Simulation summary

Sc2In2GaN5 [Cm], neutral N vacancy (site 2 of 5), 30-atom cell, from the pure elements / GGA-PBE (remark: doubtful: it includes the strain energy of another functional's geometry) / defect formation enthalpy ΔHf: 2.24 eV
Ga2S2Te [I4_1md], neutral S monovacancy (V_S), 30-atom cell, from the pure elements / GGA-PBEsol / defect formation enthalpy ΔHf: 2.10 eV
W2NbZrN4 [Pmm2], neutral N monovacancy (V_N) (next to 2 Nb, 3 W and 1 Zr), 32-atom cell, from the pure elements / GGA-PBEsol / defect formation enthalpy ΔHf: 1.80 eV
wurtzite GaN [P63mc], neutral Li interstitial, under +2% of biaxial strain in the (0001) plane, 36-atom cell, Ga-rich / GGA-PBEsol / defect formation enthalpy ΔHf: 1.86 eV